HfZr4Ru in #12 was studied in r2SCAN meta-GGA, where its Fermi-level density of states equals 0.67 per eV per atom.

Within r2SCAN meta-GGA, Hf3Rh2Si3 in Cmcm is found to have an average volume per atom of 16.1 A^3/atom.

Within r2SCAN meta-GGA, V5S4 in #87 is found to have an unscreened free-carrier plasma energy ħω_p of 1.78 eV, a minimum unscreened ħω_p over polarizations of 1.10 eV, a lowest plasmon excitation energy of 22.32 eV, a fraction of incident sunlight absorbed by an opaque specimen of 49 %, a luminous transmittance of a 10 nm thick film of 26 % and a hyperbolic window width of 0.00 eV.

BaRhSn in #129 was studied in r2SCAN meta-GGA, where its real relative permittivity (n² − k²) at 633 nm equals -3.5 and its imaginary part of the dielectric function at 633 nm equals 12.

Within r2SCAN meta-GGA, La8Rh3IrAu4 in #166 is found to have a reflectance at a wavelength of 450 nm of 44 %, a reflectance at a wavelength of 550 nm of 51 %, a reflectance at a wavelength of 633 nm of 63 % and a reflectance at a wavelength of 650 nm of 63 %.

La2Pd4Sn3Bi in P-4m2 was studied in r2SCAN meta-GGA, where its real relative permittivity (n² − k²) at 633 nm equals -4.7 and its imaginary part of the dielectric function at 633 nm equals 13.

Within r2SCAN+rVV10, K3Ho3ZrSe8 in #166 is found to have a ΔE(VB1–VB2) of 0.00 eV.

Within HSE06 hybrid DFT, AcPdTeO6 in #163 is found to have a computed band gap Eg of 2.12 eV.

UHSeI in #160 was studied in r2SCAN+rVV10, where its net spin moment equals 0.50 μB per atom.

Within r2SCAN meta-GGA, Ca2Al3Si3O13 in #11 is found to have a minimum silicon–oxygen bond distance d_min of 1.57 Å, a minimum aluminum–oxygen bond distance d_min of 1.82 Å and a minimum calcium–oxygen bond distance d_min of 2.21 Å.

Pd2Au in #15 was studied in r2SCAN meta-GGA, where its average volume per atom equals 15.8 A^3/atom.

Y2MgCrO6 in #2 was studied in HSE06 hybrid DFT, where its computed band gap Eg equals 2.60 eV.